Simulation summary

| formula | case | functional | remark | result |
|---|---|---|---|---|
| a 2-atom Al cluster on bare TiN(111), ending in Ti | lowest form found, unreacted with the surface | PBEsol | the same calculation in r2SCAN+rVV10 missed its lab check; the program warned about an electronic state; the slab's magnetism may be an artefact | Eb = [n E_adatom/slab − E_cluster/slab − (n − 1) E_slab]/n 0.20 eV; dissociation energy for loss of one atom as an isolated adatom 0.39 eV; excess energy per atom relative to the bulk metal -0.25 eV; per-atom atomization energy of the supported cluster, to free atoms and the bare surface 4.05 eV |
| free-standing (11-20)-cut membrane of corundum-structured Ga2O3 (R-3c) comprising 3 cationic layers | indexed on a 5.0 × 5.0 × 13.4 Å cell, bare | r²SCAN+rVV10 | not checked against measurements; it may have no barrier to the lower form; only metastable | surface formation energy (mean of both faces) 1.93 J/m^2; energy relative to the bulk β (C2/m) phase 776.1 meV per cation; E − E_min (E_min: lowest energy found for this film) 77 meV per cation; absolute value of the vacuum-level discontinuity across the film 0.00 eV |